Computed values

We ran PBE on Ag10P2S8I3Cl (Cm) (remark: doubtful) and found that its hole mass (harmonic mean over directions) is 1.637 m_e.
When ordered Mg0.25Cd0.25Zn0.5O (Amm2) is calculated with PBE, the hole mass (harmonic mean over directions) is 0.506 m_e, the shear modulus (Hill average) is 29.16 GPa, the Young's modulus (Hill average) is 80.00 GPa, the highest zone-centre vibration of the computed cell is 553.9 cm⁻¹ and the energy of mixing from MgZnO2 and CdZnO2 in the Cmmm structure is 18.44 meV/atom.
We ran PBEsol on RuOsP4 (P2_1/c) and found that its hole mass (harmonic mean over directions) is 0.377 m_e, its shear modulus (Hill average) is 155.8 GPa, its Young's modulus (Hill average) is 377.3 GPa, its highest zone-centre vibration of the computed cell is 525.7 cm⁻¹, its energy of mixing from RuP2 and OsP2 in the Pnnm structure is -1.781 meV/atom and its Poisson's ratio (Hill average) is 0.211.
We ran WC on AlScYN3 (Pmmm) and found that its hole mass (harmonic mean over directions) is 0.410 m_e.
We ran r²SCAN on Sc5YN6 (P2/m) and found that its hole mass (harmonic mean over directions) is 0.350 m_e.
We ran r²SCAN on ordered GaTe0.375Se0.375S0.25 (Pm) and found that its hole mass (harmonic mean over directions) is 0.335 m_e.
We ran revPBE on Al4P2AsSb (R3m) and found that its hole mass (harmonic mean over directions) is 0.275 m_e.
When In2GaB3Al2P8 (Pm) is calculated with SCAN, the hole mass (harmonic mean over directions) is 0.296 m_e.
We ran rev-vdW-DF2 on PtSnS4 (P2/m) and found that its hole mass (harmonic mean over directions) is 0.451 m_e, its shear modulus (Hill average) is 28.77 GPa, its Young's modulus (Hill average) is 70.93 GPa and its Poisson's ratio (Hill average) is 0.233.
We ran PBE+D3(BJ) on a two-dimensional structure of ordered W0.5Mo0.5S2 (Cm) (2 layers) and found that its hole mass (harmonic mean over directions) is 0.950 m_e.
When CdI2-type GeI2 (P-3m1) is calculated with PBE (remark: doubtful), the hole mass (harmonic mean over directions) is 0.892 m_e.
We ran vdW-DF2 on NiLiO6I (P312) (remark: doubtful) and found that its hole mass (harmonic mean over directions) is 4.808 m_e.
We ran PBE on Tl3NSe2S (Cm) (remark: doubtful: the gap is so narrow that the bands may be inverted) and found that its hole mass (harmonic mean over directions) is 1.202 m_e.
We ran PBE+D3(BJ) on LiO4I (I4_1/a) (remark: doubtful) and found that its hole mass (harmonic mean over directions) is 3.544 m_e.
We ran LDA on Sn2Ge2SSe3 (Pm) and found that its hole mass (harmonic mean over directions) is 0.402 m_e.
When ordered ZnSn0.25Ge0.25Si0.5O3 (R3) is calculated with PBEsol (remark: doubtful), the hole mass (harmonic mean over directions) is 2.931 m_e.